Simulation summary

With DFT-r2SCAN, we obtain for MnAl₂Se₂S₂ in #5 a VB1–VB2 splitting in the spin channel of the VBM of 0.13 eV.